DFT results

| Formula | Case | Theory | Remark | Result |
|---|---|---|---|---|
| tetragonal (P42/nmc) Hf0.5Zr0.5O2 with Mg on 3.12% of the cation sites and W on 3.12% of the cation sites | stress-free, one quasi-random Hf15Zr15MgWO64 cell | r²SCAN+rVV10 | the cell is held, and may deform if free | effective IR-active phonon frequency 143 1/cm |
| t-phase HfO2 (P42/nmc) with 3.12% Mg (cation-site basis) and 1.56% compensating O vacancies (O-site basis) | epitaxially strained to the (001) plane of the polar phase at -2% biaxial strain, in its own lowest-energy orientation, single Hf31MgO63 SQS | r²SCAN+rVV10 | the cell is held, and may deform if free | effective IR-active phonon frequency 182 1/cm |
| wurtzite-type GaN with zinc substituted on 25% and tungsten on 8.33% of the cation sites | fully relaxed, single Ga32Zn12W4N48 SQS | r²SCAN+rVV10 | the gap is narrow, which makes responses unsure | ω_eff,⊥ of the polar phonons (⊥ c) 475 1/cm; effective polar optical phonon frequency parallel to the c axis 468 1/cm |